mBJ run on orthorhombic Ag2SO4, ε_biax = -1% in the (100) plane finished: calculated smallest valence-to-conduction band gap at the same k-point = 3.575 eV